DFT results

DFT (r2SCAN) run on AgGa₆Sn in P4/mmm, Ag-site Mg (MgAg), 1 in 4 finished: substitution energy = -0.56 eV
DFT (r2SCAN) run on AgInSe₂ in R3̄m, In-site Cd (CdIn), 1 in 7 finished: substitution energy = 0.58 eV
PET-OMAD-S (machine-learned potential) run on Sr3Mg4La in P4/mmm, Ca substituting for Sr (8-fold site), 1 in 12 finished: substitution energy = -0.05 eV
r2SCAN-L run on delta′-Ti₂N in I4₁/amd, Ti-site Bi (BiTi), 1 in 20 (remark: doubtful: it includes the strain energy of another functional's geometry) finished: substitution energy = 5.15 eV
optB88-vdW run on Y₂CuGa in P4/mmm, Ga-site Hg (HgGa), 1 in 8 (remark: doubtful: it includes the strain energy of another functional's geometry) finished: substitution energy = 0.30 eV
HSE06+D3(BJ) run on MoSSe in P3m1, Se-site Bi (BiSe) (site 3 of 3), 1 in 12 (remark: doubtful: it includes the strain energy of another functional's geometry) finished: substitution energy = 2.38 eV
PET-OMat-S (machine-learned potential) run on In₂Ga₅P₃Sb₄ in P1, Ga-site Si (SiGa) (site 3 of 5), 1 in 15 finished: substitution energy = 0.92 eV
DFT (r2SCAN) run on antiferrodistortive SrTiO₃, Sr-site Pb (PbSr), 1 in 8 finished: substitution energy = 4.69 eV
DFT (LDA) run on Zr₂Ni₂P₃ in P1̄, Ni-site Fe (FeNi) (site 1 of 2), 1 in 8 (remark: doubtful: it includes the strain energy of another functional's geometry) finished: substitution energy = 0.13 eV
DFT (r2SCAN) run on wurtz-kesterite Li₂ZnGeSe₄, Se-site Br (BrSe) (site 3 of 4), 1 in 16 finished: substitution energy = 0.24 eV
DFT (r2SCAN) run on Tl₂Te₃ in C2/m, Te-site Br (BrTe) (4-fold site), 1 in 18 (remark: doubtful) finished: substitution energy = -0.72 eV
DFT-PBEsol run on theta-MnN, Mn-site In (InMn), 1 in 16 finished: substitution energy = 2.88 eV
DFT (r2SCAN) run on CaLa2CSn in P2/m, Ga substituting for Sn, 1 in 6 finished: substitution energy = 1.52 eV
MACE-MPA-0 (machine-learned potential) run on Cu2HgSnTe4 in I-42m, Pd substituting for Sn, 1 in 4 finished: substitution energy = 0.74 eV
MS0 run on Cu2PS4 in I-42m, Se substituting for P, 1 in 8 (remark: doubtful: it includes the strain energy of another functional's geometry) finished: substitution energy = 2.66 eV
r2SCAN+SOC run on ordered Si₀.₅Ge₀.₁Sn₀.₄ in C2, Si-site Ga (GaSi) (site 5 of 5), 1 in 15 (remark: doubtful: it includes the strain energy of another functional's geometry) finished: substitution energy = -0.07 eV
PBEsol+D3(BJ) run on BaSi₄O₉ in P6̄c2, Si-site Sb (SbSi) (6-fold site), 1 in 8 (remark: doubtful: it includes the strain energy of another functional's geometry) finished: substitution energy = 5.56 eV
MACE-MPA-0 (machine-learned potential) run on TaRhCo₄ in F4̄3m, Ta-site Sc (ScTa), 1 in 4 finished: substitution energy = -0.08 eV
DFT (r2SCAN) run on La₂Cu₂Ga in P4/mbm, Ga-site In (InGa), 1 in 6 finished: substitution energy = -0.27 eV
r2SCAN+SOC run on Mg₄Ag₃In in P4/mmm, In-site Tl (TlIn), 1 in 4 (remark: doubtful: it includes the strain energy of another functional's geometry) finished: substitution energy = 0.17 eV
optB88-vdW run on SrCuBi in P6̄m2, Bi-site Te (TeBi), 1 in 8 (remark: doubtful: it includes the strain energy of another functional's geometry) finished: substitution energy = -0.78 eV
r2SCAN+rVV10 run on TiS₃ in P2₁/m, S-site In (InS) (site 1 of 3), 1 in 24 finished: substitution energy = 0.88 eV
DFT (LDA) run on LiBC in P6₃/mmc, B-site Cd (CdB), 1 in 18 (remark: doubtful: it includes the strain energy of another functional's geometry) finished: substitution energy = 8.14 eV
DFT (r2SCAN) run on MgPd₅ in R32, Pd-site Au (AuPd) (next to 2 Mg and 10 Pd), 1 in 20 finished: substitution energy = -0.24 eV